First-principles data

Within r2SCAN+rVV10, MnTa2Te6 (No. 12) is found to have a total magnetic moment per atom of 0.00 μB/atom.
Within r2SCAN+rVV10, Pa2BrCl8 (No. 12) is found to have a magnetization of 0.031 T.
Within r2SCAN, Y2Rh2Zn15 (No. 166) (remark: metallic, and in good metals electrons carry most of the heat) is found to have a Pugh ratio (K/G) of 2.03, a vl of 4.69 km s⁻¹, a transverse sound velocity of 2.56 km s⁻¹, a mean sound speed of 2.86 km s⁻¹, a Debye temp. of 342 K and a minimum lattice thermal conductivity of 0.88 W m⁻¹ K⁻¹.
The Mössbauer signal from 193Ir nuclei in HfIrPtCu (No. 47) was studied in r2SCAN, where its Ir isomer shift relative to Ir metal equals 0.23 mm/s.